According to LAK on r2SCAN geometries, an O atom (neighbours Ga at 1.90 Å (which has 4 O), Ga at 1.92 Å (4 O), Ga at 1.97 Å (5 O); 2.55 Å from the defect) at an O vacancy (charge +1; the missing O was bonded to 3 Ga; nearest metals Ga at 1.7 Å, Ga at 1.9 Å, Ga at 2.1 Å, Ga at 3.0 Å and Ga at 3.5 Å) in non-crystalline Ga$_{2}$O$_{3}$ (remark: not checked against measurements; a learned potential made the glass; this form is never the stable one in HSE06) has a Fermi contact coupling A$_{iso}$ of ¹⁷O of -88.0 MHz, a ¹⁷O hyperfine coupling A$_{xx}$ (smallest-magnitude principal value) of -79.0 MHz, an intermediate-magnitude principal value of the ¹⁷O hyperfine tensor of -80.0 MHz and a principal ¹⁷O HFCC (largest in magnitude) of -105 MHz.

At the LAK on r2SCAN geometries level, an O atom (neighbours In at 2.11 Å (which has 4 O), In at 2.17 Å (5 O), In at 2.21 Å (6 O), In at 2.53 Å (4 O); 3.21 Å from the defect) at an O vacancy (charge +1; the missing O was bonded to 3 In and 1 Zn; nearest metals In at 2.1 Å, In at 2.5 Å, Zn at 2.6 Å, In at 2.9 Å and Zn at 3.4 Å) in amorphous In-Zn-O with In:Zn = 1:1 (remark: not checked against measurements; a learned potential made the glass; it may ionize in a larger cell; this form is never the stable one in HSE06) shows a Fermi contact coupling A$_{iso}$ of ¹⁷O of -103 MHz, a ¹⁷O hyperfine coupling A$_{xx}$ (smallest-magnitude principal value) of -92.0 MHz, an intermediate-magnitude principal value of the ¹⁷O hyperfine tensor of -92.0 MHz and a principal ¹⁷O HFCC (largest in magnitude) of -125 MHz.

According to HSE06 on r2SCAN geometries, an O atom (neighbours Ga at 1.91 Å (which has 3 O), Zn at 2.12 Å (4 O), In at 2.21 Å (4 O), In at 2.27 Å (5 O); 2.45 Å from the defect) at an O vacancy (charge +1; the missing O was bonded to 2 In and 1 Ga; nearest metals Ga at 1.7 Å, In at 2.0 Å, In at 2.3 Å, Ga at 3.3 Å and Zn at 3.8 Å) in low-density amorphous structure of InGaZnO$_{4}$ at 4.75 grams per cubic centimetre (remark: not checked against measurements; a learned potential made the glass; this form is never the stable one in HSE06) has a Fermi contact coupling A$_{iso}$ of ¹⁷O of -85.0 MHz, a ¹⁷O hyperfine coupling A$_{xx}$ (smallest-magnitude principal value) of -73.0 MHz, an intermediate-magnitude principal value of the ¹⁷O hyperfine tensor of -73.0 MHz and a principal ¹⁷O HFCC (largest in magnitude) of -111 MHz.

At the HSE06 on r2SCAN geometries level, an O atom (neighbours Ga at 1.78 Å (which has 3 O), Zn at 1.90 Å (4 O), In at 2.10 Å (5 O); 2.86 Å from the defect) at an O vacancy (charge +1; the missing O was bonded to 1 In and 2 Ga; nearest metals Ga at 1.8 Å, Ga at 1.8 Å, In at 2.3 Å, Zn at 3.1 Å and Ga at 3.4 Å) in amorphous mixed oxide of indium, gallium and zinc in the atomic proportions 1:1:2 (remark: not checked against measurements; a learned potential made the glass; this form is never the stable one in HSE06) shows a Fermi contact coupling A$_{iso}$ of ¹⁷O of -24.4 MHz, a ¹⁷O hyperfine coupling A$_{xx}$ (smallest-magnitude principal value) of -15.5 MHz, an intermediate-magnitude principal value of the ¹⁷O hyperfine tensor of -15.6 MHz and a principal ¹⁷O HFCC (largest in magnitude) of -42.1 MHz.

At the HSE06 on r2SCAN geometries level, an O atom (neighbours In at 2.07 Å (which has 5 O), In at 2.09 Å (5 O), In at 2.24 Å (5 O); 3.09 Å from the defect) at an O vacancy holding two H (charge +1; as H2; the missing O was bonded to 2 In, 1 Ga and 1 Zn; nearest metals Zn at 2.3 Å, In at 2.3 Å, In at 2.5 Å, Ga at 2.5 Å and In at 3.3 Å) in amorphous mixed oxide of indium, gallium and zinc in the atomic proportions 1:2:1 (remark: not checked against measurements; a learned potential made the glass; this form is never the stable one in HSE06) shows a Fermi contact coupling A$_{iso}$ of ¹⁷O of -19.3 MHz, a ¹⁷O hyperfine coupling A$_{xx}$ (smallest-magnitude principal value) of -11.3 MHz, an intermediate-magnitude principal value of the ¹⁷O hyperfine tensor of -11.6 MHz and a principal ¹⁷O HFCC (largest in magnitude) of -35.1 MHz.

According to HSE06 on r2SCAN geometries, an O atom (neighbours Zn at 1.94 Å (which has 4 O), Ga at 1.96 Å (5 O), Ga at 2.06 Å (4 O), Zn at 2.16 Å (4 O); 3.0 Å from the defect) at an O vacancy holding two H (charge +1; as one H on metal and a hydroxyl; the missing O was bonded to 3 Ga; nearest metals Ga at 1.8 Å, Ga at 1.9 Å, Ga at 2.3 Å, Zn at 2.8 Å and Ga at 3.0 Å) in amorphous Ga-Zn oxide (Ga:Zn = 5:1) (remark: not checked against measurements; a learned potential made the glass; this form is never the stable one in HSE06) has a Fermi contact coupling A$_{iso}$ of ¹⁷O of -86.0 MHz, a ¹⁷O hyperfine coupling A$_{xx}$ (smallest-magnitude principal value) of -72.0 MHz, an intermediate-magnitude principal value of the ¹⁷O hyperfine tensor of -73.0 MHz and a principal ¹⁷O HFCC (largest in magnitude) of -113 MHz.

At the LAK on r2SCAN geometries level, an O atom (neighbours Ga at 1.84 Å (which has 3 O), Zn at 1.92 Å (4 O), Zn at 1.95 Å (4 O); 3.33 Å from the defect) at an O vacancy holding one H (charge 0; as H on metal; the missing O was bonded to 2 Ga and 1 Zn; nearest metals Ga at 1.6 Å, Ga at 2.0 Å, Zn at 2.2 Å, Ga at 3.3 Å and Ga at 3.5 Å) in amorphous Ga-Zn-O with Ga:Zn = 1:1 (remark: not checked against measurements; a learned potential made the glass; it may ionize in a larger cell; this form is never the stable one in HSE06) shows a Fermi contact coupling A$_{iso}$ of ¹⁷O of -66.8 MHz, a ¹⁷O hyperfine coupling A$_{xx}$ (smallest-magnitude principal value) of -57.1 MHz, an intermediate-magnitude principal value of the ¹⁷O hyperfine tensor of -57.5 MHz and a principal ¹⁷O HFCC (largest in magnitude) of -85.8 MHz.

According to LAK on r2SCAN geometries, an O atom (neighbours In at 2.06 Å (which has 5 O), In at 2.07 Å (5 O), In at 2.14 Å (5 O); 1.8 Å from the defect) at an O vacancy holding one H (charge 0; as H on metal; the missing O was bonded to 4 In; nearest metals In at 1.9 Å, In at 2.0 Å, In at 2.4 Å, In at 3.8 Å and In at 3.8 Å) in amorphous In-Ga oxide (In:Ga = 3:1) (remark: not checked against measurements; a learned potential made the glass; it may ionize in a larger cell; this form is never the stable one in HSE06) has a Fermi contact coupling A$_{iso}$ of ¹⁷O of -52.4 MHz, a ¹⁷O hyperfine coupling A$_{xx}$ (smallest-magnitude principal value) of -45.8 MHz, an intermediate-magnitude principal value of the ¹⁷O hyperfine tensor of -46.3 MHz and a principal ¹⁷O HFCC (largest in magnitude) of -65.0 MHz.

At the LAK on r2SCAN geometries level, an O atom (neighbours Zn at 1.93 Å (which has 4 O), Zn at 2.01 Å (4 O), In at 2.19 Å (6 O), In at 2.34 Å (6 O); 2.45 Å from the defect) at interstitial H (charge 0; as H on metal; nearest metals Zn at 1.7 Å, Zn at 2.4 Å, In at 2.8 Å, In at 3.1 Å and Zn at 3.2 Å) in amorphous In-Zn oxide (In:Zn = 2:1) (remark: a learned potential made the glass; the structure isn't a minimum in HSE06; this form is never the stable one in HSE06) shows a Fermi contact coupling A$_{iso}$ of ¹⁷O of -40.0 MHz, a ¹⁷O hyperfine coupling A$_{xx}$ (smallest-magnitude principal value) of -26.8 MHz, an intermediate-magnitude principal value of the ¹⁷O hyperfine tensor of -27.2 MHz and a principal ¹⁷O HFCC (largest in magnitude) of -66.1 MHz.

According to r2SCAN meta-GGA, an O atom (neighbours Ga at 1.89 Å (which has 4 O), Ga at 1.95 Å (3 O), In at 2.24 Å (6 O), In at 2.32 Å (6 O); 3.28 Å from the defect) at an O vacancy holding one H (charge 0; as H on metal; the missing O was bonded to 2 Ga and 1 Zn; nearest metals Ga at 1.7 Å, Zn at 1.9 Å, Ga at 1.9 Å, Ga at 2.9 Å and Zn at 3.5 Å) in amorphous mixed oxide of indium, gallium and zinc in the atomic proportions 1:3:2 (remark: not checked against measurements; a learned potential made the glass; this form is never the stable one in HSE06) has a Fermi contact coupling A$_{iso}$ of ¹⁷O of -71.6 MHz, a ¹⁷O hyperfine coupling A$_{xx}$ (smallest-magnitude principal value) of -59.9 MHz, an intermediate-magnitude principal value of the ¹⁷O hyperfine tensor of -60.1 MHz and a principal ¹⁷O HFCC (largest in magnitude) of -94.9 MHz.

At the LAK on r2SCAN geometries level, an O atom (neighbours In at 2.09 Å (which has 5 O), Ga at 2.11 Å (5 O), In at 2.28 Å (5 O), In at 2.31 Å (6 O); 2.58 Å from the defect) at an O vacancy (charge +1; the missing O was bonded to 3 In and 1 Ga; nearest metals In at 1.9 Å, In at 2.0 Å, Ga at 2.4 Å, In at 2.8 Å and Zn at 3.3 Å) in amorphous mixed oxide of indium, gallium and zinc in the atomic proportions 2:1:1 (remark: not checked against measurements; a learned potential made the glass; it may ionize in a larger cell; this form is never the stable one in HSE06) shows a Fermi contact coupling A$_{iso}$ of ¹⁷O of -70.8 MHz, a ¹⁷O hyperfine coupling A$_{xx}$ (smallest-magnitude principal value) of -61.8 MHz, an intermediate-magnitude principal value of the ¹⁷O hyperfine tensor of -62.3 MHz and a principal ¹⁷O HFCC (largest in magnitude) of -88.3 MHz.

According to r2SCAN meta-GGA, an O atom (neighbours Zn at 1.92 Å (which has 3 O), Zn at 1.93 Å (4 O), Zn at 1.96 Å (4 O), Zn at 2.05 Å (5 O); 3.56 Å from the defect) at an O vacancy (charge +1; the missing O was bonded to 1 Ga and 3 Zn; nearest metals Zn at 2.0 Å, Zn at 2.1 Å, Zn at 2.3 Å, Zn at 3.0 Å and Ga at 3.0 Å) in amorphous Ga-Zn oxide (Ga:Zn = 1:2) (remark: not checked against measurements; a learned potential made the glass; this form is never the stable one in HSE06) has a Fermi contact coupling A$_{iso}$ of ¹⁷O of -35.1 MHz, a ¹⁷O hyperfine coupling A$_{xx}$ (smallest-magnitude principal value) of -26.2 MHz, an intermediate-magnitude principal value of the ¹⁷O hyperfine tensor of -26.3 MHz and a principal ¹⁷O HFCC (largest in magnitude) of -52.8 MHz.

According to HSE06 on r2SCAN geometries, an O atom (neighbours Ga at 1.98 Å (which has 5 O), In at 2.19 Å (5 O), Ga at 2.20 Å (6 O), In at 2.32 Å (4 O); 2.22 Å from the defect) at an O vacancy (charge +1; the missing O was bonded to 2 In and 1 Ga; nearest metals Ga at 1.9 Å, In at 2.1 Å, In at 2.4 Å, Ga at 3.0 Å and Ga at 3.4 Å) in amorphous In-Ga-O with In:Ga = 1:2 (remark: not checked against measurements; a learned potential made the glass; this form is never the stable one in HSE06) has a Fermi contact coupling A$_{iso}$ of ¹⁷O of -49.1 MHz, a ¹⁷O hyperfine coupling A$_{xx}$ (smallest-magnitude principal value) of -37.9 MHz, an intermediate-magnitude principal value of the ¹⁷O hyperfine tensor of -38.5 MHz and a principal ¹⁷O HFCC (largest in magnitude) of -71.0 MHz.

At the HSE06 on r2SCAN geometries level, an O atom (neighbours Zn at 1.93 Å (which has 4 O), Zn at 1.93 Å (4 O), Zn at 1.94 Å (3 O); 2.42 Å from the defect) at interstitial H (charge 0; as H on metal; nearest metals Zn at 1.8 Å, Zn at 1.8 Å, Ga at 3.1 Å, In at 3.1 Å and Zn at 3.2 Å) in amorphous mixed oxide of indium, gallium and zinc in the atomic proportions 1:1:4 (remark: a learned potential made the glass; the structure isn't a minimum in HSE06; this form is never the stable one in HSE06) shows a Fermi contact coupling A$_{iso}$ of ¹⁷O of -33.9 MHz, a ¹⁷O hyperfine coupling A$_{xx}$ (smallest-magnitude principal value) of -6.5 MHz, an intermediate-magnitude principal value of the ¹⁷O hyperfine tensor of -6.7 MHz and a principal ¹⁷O HFCC (largest in magnitude) of -88.6 MHz.

According to r2SCAN meta-GGA, an O atom (neighbours Ga at 1.83 Å (which has 3 O), Zn at 1.99 Å (4 O), Zn at 2.06 Å (4 O), Zn at 2.11 Å (4 O); 3.25 Å from the defect) at an O vacancy (charge +1; the missing O was bonded to 1 Ga and 3 Zn; nearest metals Ga at 1.8 Å, Zn at 2.3 Å, Zn at 2.3 Å, Zn at 2.4 Å and Zn at 3.5 Å) in amorphous Ga-Zn-O with Ga:Zn = 1:5 (remark: not checked against measurements; a learned potential made the glass; this form is never the stable one in HSE06) has a Fermi contact coupling A$_{iso}$ of ¹⁷O of -28.4 MHz, a ¹⁷O hyperfine coupling A$_{xx}$ (smallest-magnitude principal value) of -19.8 MHz, an intermediate-magnitude principal value of the ¹⁷O hyperfine tensor of -20.0 MHz and a principal ¹⁷O HFCC (largest in magnitude) of -45.3 MHz.

According to r2SCAN meta-GGA, an O atom (neighbours Ga at 1.88 Å (which has 4 O), Ga at 1.92 Å (4 O), Ga at 1.96 Å (4 O); 1.71 Å from the defect) at an O vacancy (charge +1; the missing O was bonded to 3 Ga; nearest metals Ga at 1.8 Å, Ga at 1.8 Å, Ga at 2.1 Å, Ga at 3.6 Å and Ga at 3.7 Å) in amorphous In-Ga-O with In:Ga = 1:5 (remark: not checked against measurements; a learned potential made the glass; this form is never the stable one in HSE06) has a Fermi contact coupling A$_{iso}$ of ¹⁷O of -94.0 MHz, a ¹⁷O hyperfine coupling A$_{xx}$ (smallest-magnitude principal value) of -85.0 MHz, an intermediate-magnitude principal value of the ¹⁷O hyperfine tensor of -86.0 MHz and a principal ¹⁷O HFCC (largest in magnitude) of -111 MHz.

According to HSE06 on r2SCAN geometries, an O atom (neighbours Ga at 1.83 Å (which has 3 O), In at 2.16 Å (5 O), In at 2.29 Å (5 O); 2.95 Å from the defect) at an O vacancy (charge +1; the missing O was bonded to 3 In and 1 Ga; nearest metals Ga at 1.9 Å, In at 2.3 Å, In at 2.5 Å, In at 2.8 Å and In at 3.5 Å) in amorphous mixed oxide of indium, gallium and zinc in the atomic proportions 10:1:1 (remark: not checked against measurements; a learned potential made the glass; this form is never the stable one in HSE06) has a Fermi contact coupling A$_{iso}$ of ¹⁷O of -40.6 MHz, a ¹⁷O hyperfine coupling A$_{xx}$ (smallest-magnitude principal value) of -28.2 MHz, an intermediate-magnitude principal value of the ¹⁷O hyperfine tensor of -28.6 MHz and a principal ¹⁷O HFCC (largest in magnitude) of -64.9 MHz.

According to LAK on r2SCAN geometries, an O atom (neighbours Ga at 1.87 Å (which has 4 O), Ga at 1.89 Å (4 O), Zn at 1.94 Å (4 O); 2.47 Å from the defect) at an O vacancy (charge +1; the missing O was bonded to 1 In, 1 Ga and 1 Zn; nearest metals Ga at 1.7 Å, Zn at 1.9 Å, In at 2.1 Å, Zn at 3.3 Å and In at 3.4 Å) in amorphous mixed oxide of indium, gallium and zinc in the atomic proportions 2:1:2 (remark: not checked against measurements; a learned potential made the glass; this form is never the stable one in HSE06) has a Fermi contact coupling A$_{iso}$ of ¹⁷O of -68.5 MHz, a ¹⁷O hyperfine coupling A$_{xx}$ (smallest-magnitude principal value) of -59.5 MHz, an intermediate-magnitude principal value of the ¹⁷O hyperfine tensor of -59.9 MHz and a principal ¹⁷O HFCC (largest in magnitude) of -86.0 MHz.

At the HSE06 on r2SCAN geometries level, an O atom (neighbours Ga at 1.99 Å (which has 5 O), In at 2.08 Å (5 O), In at 2.13 Å (5 O), In at 2.63 Å (6 O); 2.96 Å from the defect) at an O vacancy (charge +1; the missing O was bonded to 1 In, 1 Ga and 1 Zn; nearest metals In at 2.2 Å, Ga at 2.5 Å, Zn at 2.6 Å, Zn at 2.7 Å and In at 3.4 Å) in amorphous mixed oxide of indium, gallium and zinc in the atomic proportions 3:2:1 (remark: not checked against measurements; a learned potential made the glass; it may ionize in a larger cell; this form is never the stable one in HSE06) shows a Fermi contact coupling A$_{iso}$ of ¹⁷O of -67.4 MHz, a ¹⁷O hyperfine coupling A$_{xx}$ (smallest-magnitude principal value) of -61.8 MHz, an intermediate-magnitude principal value of the ¹⁷O hyperfine tensor of -62.3 MHz and a principal ¹⁷O HFCC (largest in magnitude) of -78.0 MHz.

At the LAK on r2SCAN geometries level, an O atom (neighbours Ga at 1.86 Å (which has 3 O), Zn at 2.02 Å (4 O), Zn at 2.10 Å (4 O), Zn at 2.16 Å (5 O); 3.2 Å from the defect) at an O vacancy (charge +1; the missing O was bonded to 1 Ga and 2 Zn; nearest metals Zn at 1.6 Å, Ga at 1.8 Å, Zn at 2.4 Å, Zn at 2.6 Å and Ga at 2.8 Å) in amorphous In-Ga-Zn oxide (In:Ga:Zn = 1:3:6) (remark: not checked against measurements; a learned potential made the glass; this form is never the stable one in HSE06) shows a Fermi contact coupling A$_{iso}$ of ¹⁷O of -31.0 MHz, a ¹⁷O hyperfine coupling A$_{xx}$ (smallest-magnitude principal value) of -19.7 MHz, an intermediate-magnitude principal value of the ¹⁷O hyperfine tensor of -20.2 MHz and a principal ¹⁷O HFCC (largest in magnitude) of -53.2 MHz.

According to HSE06 on r2SCAN geometries, an O atom (neighbours Ga at 1.97 Å (which has 4 O), Zn at 1.98 Å (3 O), Zn at 1.98 Å (4 O), Zn at 2.06 Å (4 O); 2.48 Å from the defect) at an O vacancy (charge +1; the missing O was bonded to 2 In, 1 Ga and 1 Zn; nearest metals In at 1.9 Å, Zn at 2.2 Å, Ga at 2.3 Å, In at 2.8 Å and Zn at 3.7 Å) in amorphous mixed oxide of indium, gallium and zinc in the atomic proportions 2:1:3 (remark: not checked against measurements; a learned potential made the glass; this form is never the stable one in HSE06) has a Fermi contact coupling A$_{iso}$ of ¹⁷O of -42.3 MHz, a ¹⁷O hyperfine coupling A$_{xx}$ (smallest-magnitude principal value) of -33.4 MHz, an intermediate-magnitude principal value of the ¹⁷O hyperfine tensor of -33.9 MHz and a principal ¹⁷O HFCC (largest in magnitude) of -59.5 MHz.

At the HSE06 on r2SCAN geometries level, an O atom (neighbours Ga at 1.81 Å (which has 3 O), Zn at 2.01 Å (5 O), Zn at 2.03 Å (4 O), Zn at 2.42 Å (5 O); 2.6 Å from the defect) at an O vacancy (charge +1; the missing O was bonded to 2 In and 1 Ga; nearest metals Ga at 1.6 Å, In at 2.0 Å, Zn at 3.2 Å, Zn at 3.3 Å and In at 3.3 Å) in amorphous mixed oxide of indium, gallium and zinc in the atomic proportions 5:1:6 (remark: not checked against measurements; a learned potential made the glass; this form is never the stable one in HSE06) shows a Fermi contact coupling A$_{iso}$ of ¹⁷O of -18.9 MHz, a ¹⁷O hyperfine coupling A$_{xx}$ (smallest-magnitude principal value) of -7.6 MHz, an intermediate-magnitude principal value of the ¹⁷O hyperfine tensor of -8.0 MHz and a principal ¹⁷O HFCC (largest in magnitude) of -41.1 MHz.

According to LAK on r2SCAN geometries, an O atom (neighbours Zn at 1.95 Å (which has 4 O), In at 2.11 Å (5 O), In at 2.15 Å (5 O), In at 2.22 Å (6 O); 3.22 Å from the defect) at an O vacancy (charge +1; the missing O was bonded to 2 In, 1 Ga and 1 Zn; nearest metals In at 1.9 Å, Zn at 2.2 Å, In at 2.4 Å, Ga at 2.6 Å and Ga at 3.7 Å) in amorphous mixed oxide of indium, gallium and zinc in the atomic proportions 2:3:1 (remark: not checked against measurements; a learned potential made the glass; it may ionize in a larger cell; this form is never the stable one in HSE06) has a Fermi contact coupling A$_{iso}$ of ¹⁷O of -53.6 MHz, a ¹⁷O hyperfine coupling A$_{xx}$ (smallest-magnitude principal value) of -45.1 MHz, an intermediate-magnitude principal value of the ¹⁷O hyperfine tensor of -45.5 MHz and a principal ¹⁷O HFCC (largest in magnitude) of -70.1 MHz.

At the LAK on r2SCAN geometries level, an O atom (neighbours Zn at 1.90 Å (which has 4 O), Zn at 2.03 Å (4 O), Zn at 2.05 Å (4 O), In at 2.23 Å (6 O); 2.38 Å from the defect) at interstitial H (charge 0; as H on metal; nearest metals Zn at 1.9 Å, Zn at 2.8 Å, Zn at 3.0 Å, In at 3.0 Å and In at 3.1 Å) in amorphous In-Zn-O with In:Zn = 5:1 (remark: a learned potential made the glass; this form is never the stable one in HSE06) shows a Fermi contact coupling A$_{iso}$ of ¹⁷O of -47.6 MHz, a ¹⁷O hyperfine coupling A$_{xx}$ (smallest-magnitude principal value) of -32.2 MHz, an intermediate-magnitude principal value of the ¹⁷O hyperfine tensor of -32.9 MHz and a principal ¹⁷O HFCC (largest in magnitude) of -77.7 MHz.

At the r2SCAN meta-GGA level, an O atom (neighbours Zn at 1.90 Å (which has 3 O), Zn at 1.94 Å (4 O), Zn at 2.00 Å (4 O), In at 2.26 Å (5 O); 2.7 Å from the defect) at an O vacancy holding two H (charge +1; as two H on metals; the missing O was bonded to 4 Zn; nearest metals Zn at 1.8 Å, Zn at 1.9 Å, Zn at 2.3 Å, Zn at 2.4 Å and Zn at 3.1 Å) in amorphous In-Zn-O with In:Zn = 1:5 (remark: a learned potential made the glass; the structure isn't a minimum in HSE06; this form is never the stable one in HSE06) shows a Fermi contact coupling A$_{iso}$ of ¹⁷O of -10.5 MHz, a ¹⁷O hyperfine coupling A$_{xx}$ (smallest-magnitude principal value) of 2.1 MHz, an intermediate-magnitude principal value of the ¹⁷O hyperfine tensor of 2.2 MHz and a principal ¹⁷O HFCC (largest in magnitude) of -35.8 MHz.